First-principles data

Within r²SCAN, the NbTiN$_2$(10-10) surface (P-3m1) (film 5.0 angstroms in thickness) is found to have a work function φ of 4.0 eV.

the ordered PdGe$_{0.5}$Si$_{0.5}$(100) surface (Pmn2$_1$) (film 5.2 angstroms in thickness) was studied in PBE, where its work function φ equals 4.5 eV.

Within LDA, a nanosheet of NbS$_2$ (P6$_3$/mmc) (3-layer-thick film) is found to have a work function φ of 6.4 eV.

Within PBE, the MgCu$_2$O$_3$(010) surface (Pmmn) (film 9.5 angstroms in thickness) is found to have a work function φ of 5.4 eV.